{"formula": "a-SiO2 surface, F surface density 4.1 nm⁻²", "case": "ligand transfer F* + HCOOH → HCOO* + HF, which hands HCOO to a top Si atom (originally bonded to 3 O and 1 F), 1.45 nm² slab cell", "xc": "ωB97M-V//r²SCAN+rVV10 with a CCSD(T) cluster correction", "remark": "not checked against measurements; one patch of a glass that a learned potential made; the surface is metastable, as it has a lower form", "adsorption energy of the reactant in the initial state, negative when bound [eV]": -0.59, "ΔE_rxn (separated reactants → separated products) [eV]": 0.50, "reaction energy from the separated reactants to the adsorbed products, before desorption [eV]": 0.06, "desorption energy of the product molecule [eV]": 0.44}
{"formula": "beta-Si3N4 (0001) surface, 6.0 NH2/nm² + 6.0 NH/nm²", "case": "reaction N-SiH2(NHtBu)* + NH2 → N-SiH2(NH2)* + NHtBu (ligand's substitution by a radical; following N-H* + SiH2(NHtBu)2 → N-SiH2(NHtBu)* + tBuNH2; the grafted Si is bonded to one NH of the surface), in-plane supercell area 1.50 nm²", "xc": "HSE06-D3(BJ)//r²SCAN+rVV10 with a ωB97M-V cluster correction", "remark": "not checked against measurements; the surface has already gained unpaired spins", "ΔE_ads before reaction (negative if bound) [eV]": -0.08}
{"formula": "Ge(111), with one F on each top Ge atom", "case": "etch step (*Ge)2GeF2 + H2O(g) → (*Ge)GeF2(OH) + *GeH (H2O breaking the Ge-Ge back bond; once the site has reacted with 1 F2), 1.25 nm² cell", "xc": "rev-vdW-DF2//r²SCAN+rVV10", "remark": "not checked against measurements; an adsorbed atom starts beneath the surface", "energy of adsorption before reaction (negative = favourable) [eV]": -0.58, "energy of the product state with respect to the non-interacting reactants [eV]": 0.26, "energy change on forming the product from the separated reactants at the most favourable site identified [eV]": 0.13}
{"formula": "dimerized silicon (100)-(2×1) whose dimers each carry one hydrogen atom and one OH group, the latter always on the same side of the row", "case": "reaction O-H* + AlMe2(OiPr) → O-AlMe(OiPr)* + CH4 (first ligand exchange), A_cell = 1.18 nm²", "xc": "RPBE//r²SCAN+rVV10", "remark": "not checked against measurements", "pre-reaction adsorption energy (negative = energetically favorable) [eV]": -0.24, "ΔE_rxn (separated reactants → separated products) [eV]": -1.37, "reaction energy at the best site found, after byproduct desorption and relative to the separated reactants [eV]": -1.70, "reaction energy from isolated reactants to adsorbed products (before desorption) [eV]": -1.23, "desorption energy of the gaseous byproduct [eV]": -0.14}
{"formula": "fluorinated α-Al2O3(0001), with 10.2 F per nm²", "case": "ligand transfer F* + HBr → Br* + HF, which hands Br to a top Al atom (originally bonded to 2 O and 2 F), 1.37 nm² cell", "xc": "RPBE//r²SCAN+rVV10", "remark": "not checked against measurements; the starting site has a lower form", "adsorption energy of the reactant in the initial state, negative when bound [eV]": 0.20, "ΔE_rxn (separated reactants → separated products) [eV]": 0.27}
{"formula": "(100) surface of Si0.5Ge0.5 in the 2×1 reconstruction with one H at each end of every dimer", "case": "etch step H2O2(g) → H2O (near the surface, with no covalent bond to it) + O (on a further Si and a further Si), with the surface's Si-Si parted (the first reaction of H2O2 near the Si-Ge back bond of (*Ge)2(*GeH)SiH), near the site: one Ge that starts bonded to Si at 2.39, Si at 2.40, Si at 2.44 and Ge at 2.45 Å, 1.22 nm² cell", "xc": "RPBE//r²SCAN+rVV10", "remark": "not checked against measurements; one random arrangement of the alloy", "energy of adsorption before reaction (negative = favourable) [eV]": 0.13, "energy of the product state with respect to the non-interacting reactants [eV]": -3.99}
{"formula": "N-adatom 2×2 surface of InN(0001), covered with H", "case": "reaction AlCl3(g) + H* → AlCl2* + HCl(g) (exchange with a surface group; the molecule's Cl atom bonds to the surface group's H atom, and the rest of the molecule stays on the surface) at a surface N adatom, in-plane supercell area 1.30 nm²", "xc": "HSE06-D3(BJ)//r²SCAN+rVV10", "remark": "not checked against measurements", "ΔE_ads before reaction (negative if bound) [eV]": -3.63, "ΔE_rxn from the separated reactants to the separated products [eV]": 0.06, "reaction energy from separated reactants to adsorbed products, before desorption [eV]": -0.41, "desorption energy E_des (gaseous product) [eV]": 0.47}
{"formula": "bare monoclinic HfO2(-111)", "case": "reaction SiH3(NiPr2) → SiH3* + NiPr2* (dissociative adsorption), 1.31 nm² cell", "xc": "r²SCAN+rVV10", "remark": "not checked against measurements", "pre-reaction adsorption energy (negative = energetically favorable) [eV]": -1.49, "ΔE from reactants at infinite separation to product [eV]": -1.43, "E_product − E_separated reactants at the lowest-energy site found [eV]": -1.64}